Simulation summary

* Zn6S5Te (Cm), -1% [010] uniaxial strain: r²SCAN+D4 V/N 20.6 A^3/atom
* Zr4RhGa (I422): HSE06 V/N 19.8 A^3/atom